According to r2SCAN+rVV10, As45Se55 glass (remark: a learned potential made the glass; its conductivities tend to be high) has a Cahill-Pohl minimum thermal conductivity at 300 K of 0.26 W m-1 K-1, a high-T Cahill-Watson-Pohl minimum thermal conductivity of 0.26 W m-1 K-1, a longitudinal wave velocity of 2.19 km/s and a transverse sound velocity of 1.15 km/s.
At the r2SCAN+rVV10 level, 72.2Al2O3-13Ta2O5-14.8ZrO2 glass (mol%) (remark: a learned potential made the glass) shows a Cahill-Pohl minimum thermal conductivity at 300 K of 1.2 W m-1 K-1, a high-T Cahill-Watson-Pohl minimum thermal conductivity of 1.5 W m-1 K-1, a longitudinal wave velocity of 6.59 km/s and a transverse sound velocity of 3.56 km/s.
According to r2SCAN+rVV10, Ge27Si5Se47Te21 glass (remark: a learned potential made the glass; its conductivities tend to be high) has a Cahill-Pohl minimum thermal conductivity at 300 K of 0.25 W m-1 K-1, a high-T Cahill-Watson-Pohl minimum thermal conductivity of 0.26 W m-1 K-1, a longitudinal wave velocity of 2.21 km/s and a transverse sound velocity of 1.22 km/s.
At the r2SCAN+rVV10 level, amorphous Zn55Al26In13Si6 oxide (remark: a learned potential made the glass) shows a Cahill-Pohl minimum thermal conductivity at 300 K of 1.0 W m-1 K-1, a high-T Cahill-Watson-Pohl minimum thermal conductivity of 1.2 W m-1 K-1, a longitudinal wave velocity of 5.47 km/s and a transverse sound velocity of 2.80 km/s.
At the r2SCAN+rVV10 level, Si0.79Al0.21O0.583N0.875 glass (remark: a learned potential made the glass) shows a Cahill-Pohl minimum thermal conductivity at 300 K of 1.5 W m-1 K-1, a high-T Cahill-Watson-Pohl minimum thermal conductivity of 2.1 W m-1 K-1, a longitudinal wave velocity of 8.80 km/s and a transverse sound velocity of 5.11 km/s.
At the r2SCAN+rVV10 level, amorphous C73H27 at 2.692 g/cm³ (remark: a learned potential made the glass; the glass is under strong stress) shows a Cahill-Pohl minimum thermal conductivity at 300 K of 2.0 W m-1 K-1, a high-T Cahill-Watson-Pohl minimum thermal conductivity of 5.7 W m-1 K-1, a longitudinal wave velocity of 14.5 km/s and a transverse sound velocity of 8.73 km/s.
At the r2SCAN+rVV10 level, 58HfO2-29SiO2-13TiO2 glass (mol%) (remark: a learned potential made the glass) shows a Cahill-Pohl minimum thermal conductivity at 300 K of 0.91 W m-1 K-1, a high-T Cahill-Watson-Pohl minimum thermal conductivity of 1.0 W m-1 K-1, a longitudinal wave velocity of 4.74 km/s and a transverse sound velocity of 2.55 km/s.
According to r2SCAN+rVV10, 66ZnO-17HfO2-17SnO2 glass (mol%) (remark: a learned potential made the glass) has a Cahill-Pohl minimum thermal conductivity at 300 K of 0.98 W m-1 K-1, a high-T Cahill-Watson-Pohl minimum thermal conductivity of 1.1 W m-1 K-1, a longitudinal wave velocity of 5.25 km/s and a transverse sound velocity of 2.61 km/s.
According to r2SCAN+rVV10, 77SiO2-23ZrO2 glass (mol%) (remark: a learned potential made the glass) has a Cahill-Pohl minimum thermal conductivity at 300 K of 0.97 W m-1 K-1, a high-T Cahill-Watson-Pohl minimum thermal conductivity of 1.1 W m-1 K-1, a longitudinal wave velocity of 5.42 km/s and a transverse sound velocity of 3.13 km/s.
At the r2SCAN+rVV10 level, Sb29Ge20Si20Te31 glass (remark: a learned potential made the glass; its conductivities tend to be high) shows a Cahill-Pohl minimum thermal conductivity at 300 K of 0.34 W m-1 K-1, a high-T Cahill-Watson-Pohl minimum thermal conductivity of 0.35 W m-1 K-1, a longitudinal wave velocity of 2.86 km/s and a transverse sound velocity of 1.63 km/s.
According to r2SCAN+rVV10, Ge38.1Sb9.52Te52.38 glass (remark: a learned potential made the glass; its conductivities tend to be high) has a Cahill-Pohl minimum thermal conductivity at 300 K of 0.28 W m-1 K-1, a high-T Cahill-Watson-Pohl minimum thermal conductivity of 0.29 W m-1 K-1, a longitudinal wave velocity of 2.50 km/s and a transverse sound velocity of 1.33 km/s.
At the r2SCAN+rVV10 level, amorphous Ge14Se47Te39 (remark: a learned potential made the glass; its conductivities tend to be high) shows a Cahill-Pohl minimum thermal conductivity at 300 K of 0.24 W m-1 K-1, a high-T Cahill-Watson-Pohl minimum thermal conductivity of 0.24 W m-1 K-1, a longitudinal wave velocity of 2.14 km/s and a transverse sound velocity of 1.16 km/s.
At the r2SCAN+rVV10 level, Ge50S25Se25 glass (remark: a learned potential made the glass; its conductivities tend to be high) shows a Cahill-Pohl minimum thermal conductivity at 300 K of 0.42 W m-1 K-1, a high-T Cahill-Watson-Pohl minimum thermal conductivity of 0.43 W m-1 K-1, a longitudinal wave velocity of 3.12 km/s and a transverse sound velocity of 1.76 km/s.
According to r2SCAN+rVV10, As39S40Se21 glass (remark: a learned potential made the glass; its conductivities tend to be high) has a Cahill-Pohl minimum thermal conductivity at 300 K of 0.30 W m-1 K-1, a high-T Cahill-Watson-Pohl minimum thermal conductivity of 0.30 W m-1 K-1, a longitudinal wave velocity of 2.38 km/s and a transverse sound velocity of 1.28 km/s.
At the r2SCAN+rVV10 level, 61SiO2-39BaO glass (mol%) (remark: a learned potential made the glass) shows a Cahill-Pohl minimum thermal conductivity at 300 K of 0.71 W m-1 K-1, a high-T Cahill-Watson-Pohl minimum thermal conductivity of 0.76 W m-1 K-1, a longitudinal wave velocity of 4.17 km/s and a transverse sound velocity of 2.24 km/s.
According to r2SCAN+rVV10, 74ZnO-26MgO glass (mol%) (remark: a learned potential made the glass) has a Cahill-Pohl minimum thermal conductivity at 300 K of 1.0 W m-1 K-1, a high-T Cahill-Watson-Pohl minimum thermal conductivity of 1.2 W m-1 K-1, a longitudinal wave velocity of 5.50 km/s and a transverse sound velocity of 2.70 km/s.
At the r2SCAN+rVV10 level, Ge6Se60Te34 glass (remark: a learned potential made the glass; its conductivities tend to be high) shows a Cahill-Pohl minimum thermal conductivity at 300 K of 0.22 W m-1 K-1, a high-T Cahill-Watson-Pohl minimum thermal conductivity of 0.22 W m-1 K-1, a longitudinal wave velocity of 2.00 km/s and a transverse sound velocity of 1.07 km/s.
At the r2SCAN+rVV10 level, As22Se49S29 glass (remark: a learned potential made the glass; its conductivities tend to be high) shows a Cahill-Pohl minimum thermal conductivity at 300 K of 0.25 W m-1 K-1, a high-T Cahill-Watson-Pohl minimum thermal conductivity of 0.26 W m-1 K-1, a longitudinal wave velocity of 2.14 km/s and a transverse sound velocity of 1.11 km/s.
According to r2SCAN+rVV10, amorphous Ge16Se84 (remark: a learned potential made the glass; its conductivities tend to be high) has a Cahill-Pohl minimum thermal conductivity at 300 K of 0.23 W m-1 K-1, a high-T Cahill-Watson-Pohl minimum thermal conductivity of 0.23 W m-1 K-1, a longitudinal wave velocity of 1.99 km/s and a transverse sound velocity of 1.06 km/s.
According to r2SCAN+rVV10, 61.4SiO2-16.9CaO-15.9TiO2-5.8Al2O3 glass (mol%) (remark: a learned potential made the glass) has a Cahill-Pohl minimum thermal conductivity at 300 K of 1.1 W m-1 K-1, a high-T Cahill-Watson-Pohl minimum thermal conductivity of 1.2 W m-1 K-1, a longitudinal wave velocity of 5.86 km/s and a transverse sound velocity of 3.35 km/s.
According to r2SCAN+rVV10, Zr0.69Hf0.24Al0.07O0.786N0.786 glass (remark: a learned potential made the glass) has a Cahill-Pohl minimum thermal conductivity at 300 K of 1.0 W m-1 K-1, a high-T Cahill-Watson-Pohl minimum thermal conductivity of 1.2 W m-1 K-1, a longitudinal wave velocity of 5.85 km/s and a transverse sound velocity of 3.09 km/s.
At the r2SCAN+rVV10 level, As13Se56S31 glass (remark: a learned potential made the glass; its conductivities tend to be high) shows a Cahill-Pohl minimum thermal conductivity at 300 K of 0.25 W m-1 K-1, a high-T Cahill-Watson-Pohl minimum thermal conductivity of 0.25 W m-1 K-1, a longitudinal wave velocity of 2.09 km/s and a transverse sound velocity of 1.08 km/s.
At the r2SCAN+rVV10 level, Ge34Te42Se24 glass (remark: a learned potential made the glass; its conductivities tend to be high) shows a Cahill-Pohl minimum thermal conductivity at 300 K of 0.26 W m-1 K-1, a high-T Cahill-Watson-Pohl minimum thermal conductivity of 0.27 W m-1 K-1, a longitudinal wave velocity of 2.29 km/s and a transverse sound velocity of 1.26 km/s.
According to r2SCAN+rVV10, 53.5Al2O3-21.9La2O3-24.6TiO2 glass (mol%) (remark: a learned potential made the glass) has a Cahill-Pohl minimum thermal conductivity at 300 K of 1.1 W m-1 K-1, a high-T Cahill-Watson-Pohl minimum thermal conductivity of 1.3 W m-1 K-1, a longitudinal wave velocity of 6.10 km/s and a transverse sound velocity of 3.18 km/s.